Simulation summary

When Ta2TiCN2 (Amm2) is calculated with PET-MAD-S 1.6 (machine-learned potential), the lowest ω_opt(Γ) (< 0 if imaginary) is 168.5 cm-1.